DFT results

We ran r2SCAN+rVV10 on the ligand transfer O* + SOCl2 → O-SOCl* + Cl*, which hands Cl to a top Mo atom (originally bonded to 6 O) on clean α-MoO3(010) surface (1.29 nm² slab cell) (remark: the slab may be too thin) and found that its chlorine-molybdenum distance in the transition-state geometry, for the bond that forms is 2.54 Å, its sulfur-oxygen distance in the transition-state geometry, for the bond that forms is 2.13 Å, its S-Cl separation at the saddle point (bond broken in the reaction) is 3.14 Å and its minimum possible magnitude of the TS imaginary frequency is 113 cm-1.